First-principles data

With HSE06 at r²SCAN's lattice, we obtain for S at the O position in ordered Hf$_{0.5}$Zr$_{0.5}$O$_2$ [No. 7] (C1-symmetry defect of charge 0 at a 3-fold coordinated oxygen site, polar orthorhombic structure with alternating (001) layers of hafnium and zirconium) an interatomic distance d_S–Hf from the defect S, averaged over 2 adjacent Hf atoms of 2.375 Å.